{"compound": "ordered CuIn0.5Ga0.5O2", "space_group": "P-3m1", "system": "Ge replacing Ga (Ge_Ga), 1 out of 4", "method": "DFT-r2SCAN", "substitution energy E_sub [eV]": 2.24}
{"compound": "cesium ozonide (001) surface", "space_group": "P21/c", "system": "slab thickness = 7.7 Å", "method": "DFT-PBEsol", "mean nearest-neighbor separation [Å]": 1.755, "geometric slab thickness excluding atomic radii [Å]": 6.236, "shortest interatomic distance d_min [Å]": 1.316}
{"compound": "Ca2CdO3 (10-10) surface", "space_group": "P-3m1", "system": "slab thickness = 11.7 Å", "method": "DFT-HSE06", "surface energy σ [J m-2]": 1.87}
{"compound": "Hf3V2Se9Te", "space_group": "P3m1", "system": "neutral Hf-on-vanadium antisite (Hf_V) (next to 3 Se and 3 Te), 45-atom host supercell", "method": "rVV10", "maximum site-projected spin moment [Bohr magnetons]": 1.339}
{"compound": "MgYScAl", "space_group": "F-43m", "system": "Hf replacing Y (Hf_Y), 1 out of 8", "method": "DFT-r2SCAN", "density of states N(E) averaged over approximately EF ± 0.4 eV [states/eV per atom]": 0.602}
{"compound": "CdZn5S4Te2", "space_group": "P3m1", "method": "DFT-HSE06", "theoretical largest gap near EF [eV]": 1.136, "theoretical HOMO-LUMO energy gap ΔEHL [eV]": 1.136}
{"compound": "KVS2O8", "space_group": "R-3", "system": "neutral O vacancy (Vac_O) (4-fold site), 36-atom host supercell", "method": "DFT-r2SCAN", "total spin magnetic moment of the cell [Bohr magnetons]": 6, "maximum site-projected spin moment [Bohr magnetons]": 1.865}
{"compound": "cubic calcium fluoride", "method": "DFT-r2SCAN", "optical transition energy (median) [eV]": 13.17}
{"compound": "SrCo3B2", "space_group": "P6/mmm", "system": "neutral Co vacancy (V_Co), 36-atom host supercell", "method": "DFT-PBEsol", "density of states N(E) averaged over approximately EF ± 0.4 eV [states/eV per atom]": 0.537}
{"compound": "Zr2TiGeO8", "space_group": "C222", "system": "neutral Zr-on-Ti antisite (Zr_Ti), 48-atom supercell, elemental reference states", "method": "DFT-r2SCAN", "defect formation energy [eV]": -1.02}
{"compound": "La3ScZn4", "space_group": "P4/mmm", "method": "HSE03", "density of states N(E) averaged over approximately EF ± 0.2 eV [states/eV per atom]": 0.949}
{"compound": "Cd3Zn3S5Se", "space_group": "P1", "system": "neutral Zn-on-Cd antisite (Zn_Cd) (next to 4 S), 24-atom host supercell", "method": "DFT-r2SCAN", "theoretical largest gap near EF [eV]": 1.551, "theoretical HOMO-LUMO energy gap ΔEHL [eV]": 1.551}
{"compound": "Mg2CdS2Se (100) surface", "space_group": "Cmc21", "system": "slab thickness = 6.2 Å", "method": "DFT-HSE06", "electron affinity (EA) [eV]": 3.04}
{"compound": "Ta5Mo2", "space_group": "C2/m", "method": "r²SCAN+SOC", "theoretical bandgap [eV]": 0.00}
{"compound": "Au3In5Sn", "system": "(010)-oriented film, parent-cubic {110} orientation, thickness of about 14 Å, with replacement of the outermost indium by aluminum", "method": "DFT-r2SCAN", "density of states N(E) averaged over approximately EF ± 0.2 eV [states/eV per atom]": 0.373}
{"compound": "Ca4H2F2BrCl3", "space_group": "Fmm2", "method": "rVV10", "heat of formation [eV atom⁻¹]": -2.51}